{"compound": "rhombohedral indium tantalum oxide InTaO3", "space_group": "R3m", "method": "r2SCANh", "calculated E_gap [eV]": 1.29}
{"compound": "rhombohedral copper iron platinum oxide CuFe2PtO4", "space_group": "R-3m", "method": "Meep, on r2SCAN+U", "extinction ratio of the wire-grid polariser at a wavelength of 365 nm [dB]": 19.9, "pass-axis transmittance of the wire grid at 365 nm [%]": 67}
{"compound": "orthorhombic molybdic anhydride (MoO3)", "space_group": "Pmc2_1", "method": "r2SCAN, of the electrons alone, at long wavelengths", "optical anisotropy Δn": 0.568, "refractive index": 2.298, "experiment": "MoO3 (Pnma): refractive index 2.3"}
{"compound": "orthorhombic cesium aluminum oxide Cs4Al2O5", "space_group": "Pnma", "method": "HSE", "calculated E_gap [eV]": 4.01}
{"compound": "rhombohedral silver mercury vanadium oxide Ag3HgVO4", "space_group": "R3m", "method": "TASK", "calculated direct–fundamental bandgap difference (TASK) [eV]": 0.09}
{"compound": "orthorhombic magnesium nickel silicide MgNiSi(101)", "space_group": "Pnma", "system": "NSP calculation", "method": "r²SCAN", "surface energy σ [J/m²]": 1.18}
{"compound": "cubic ordered Sn0.5Si0.5", "space_group": "F-43m", "system": "carriers: holes", "method": "a model fitted to full electron-phonon transport (PBEsol, on bands fitted to HSE06's, with spin-orbit coupling)", "optimal orientation-averaged p-type S²σ from a model fitted to full e-ph matrix elements [μW/(cm K²)]": 47}
{"compound": "orthorhombic scandium magnesium boride Sc2MgB6", "space_group": "Cmmm", "method": "r²SCAN", "B_0 [GPa]": 182}
{"compound": "hexagonal intermetallic PtGa(21-30)", "space_group": "P6_3/mmc", "method": "r²SCAN", "vacuum work function [eV]": 4.50}
{"compound": "orthorhombic Mn5SiO12", "space_group": "Cmmm", "method": "r2SCAN+U", "formation energy per atom [eV per atom]": -2.02}
{"compound": "TaNbC2", "space_group": "R-3m", "system": "spin-orbit: if heavy", "method": "Eliashberg theory (on r2SCAN's linear response, with PBEsol's spin-orbit correction)", "ξ_0 (clean limit, r2SCAN + any SOC correction) [nm]": 44, "r2SCAN Fermi-surface spread of the superconducting gap Δ_k, including any spin-orbit correction [%]": 27, "λ⟨ω²⟩ (r2SCAN, with any SOC correction) [meV²]": 1264}
{"compound": "tetragonal intermetallic CaYAl6", "space_group": "P4/mmm", "system": "spin-orbit: if heavy", "method": "phonons alone in r2SCAN, at 300 K", "resistivity due to electron-phonon scattering at 300 K [μΩ cm]": 12.15, "r2SCAN electron mean free path at 300 K, including any spin-orbit correction [nm]": 13.1}